Computed values

When MgNb12PbSi4C6 in P-6 is calculated with DFT-r2SCAN, the net spin moment is 0.00 Bohr magnetons per atom.